Computed values

[DFT (PBEsol)] BeZn3S2Se2 (11-20) (space group R3m, no. 160), 3.8-Å-thick slab: surface energy σ = 0.38 J/m2
[DFT (PBEsol)] Sr3Pd4Bi2Sb2 (space group P-3m1, no. 164), Sn on the Sb site (Sn_{Sb}), doped with 25% tin: DOS near EF (about ±0.4 eV) = 0.447 states/eV per atom
[r²SCAN+SOC] TaSi2 (space group P3_212, no. 153), Ag on the Si site (Ag_{Si}), site fraction 1/18: DOS near EF (about ±0.4 eV) = 0.257 states/eV per atom
[HSEsol] CoPt2Ni (110) (space group Pmm2, no. 25), 8.6-Å-thick slab (remark: doubtful: the cells may be in different spin or electronic states, so their differences needn't come from the stated change): DOS near EF (about ±0.2 eV) = 0.319 states/eV per atom, electron spin polarization in an energy window around EF = -22.73 %, maximum local spin moment = 2.424 μ_B
[hybrid DFT (HSE06)] β-AgGaO2, Al on the Ga site (Al_{Ga}), site fraction 1/8: calculated largest energy gap near the Fermi level = 1.935 eV, calculated energy gap between occupied and unoccupied states = 1.935 eV; vs expt.: undoped AgGaO2 (β, cristobalite structure, Pna21): band gap = 2.18 eV
[DFT (r2SCAN)] IrAl2O6 (space group P42/mnm): a-axis length = 4.399 Å, unit-cell parameter c = 8.803 Å
[EAM (force field)] TaMo (100) (space group P4/nmm, no. 129), 4.8-Å-thick slab: surface energy σ = 2.49 J/m2
[GAM] Hf2NiGe2 (010) (space group C2/m, no. 12), 7.8-Å-thick slab: work function φ = 4.14 eV
[PET-OMAD-S+D3(BJ) (machine-learned potential)] VSe2H (space group R3m, no. 160): minimum optical phonon frequency ω_min at the Γ point (imaginary modes negative) = 150.3 cm^-1
[DFT-LDA] Be2SnGeP4 (100) (space group I-4, no. 82), 13.2-Å-thick slab (remark: doubtful: the cells may differ in a second way, such as a distortion that only some of them made, so their differences needn't come from the stated change): calculated band gap = 0.15 eV
[revTPSS] Sn3Ge4C (space group R3m): DOS near EF (about ±0.4 eV) = 0.195 states/eV per atom, Sn3Ge5–Sn3C5 mixing energy (P-43m endmembers as reference) = 89.80 meV/atom
[DFT (PBEsol)] CaSr3Pd (space group Fmm2, no. 42): a-axis length = 8.426 Å, b lattice parameter = 8.427 Å, unit-cell parameter c = 11.66 Å, ρ = 3.283 g/cc, average nearest-neighbour interatomic distance = 2.901 Å, average distance from Pd to its 6 nearest neighbors = 2.946 Å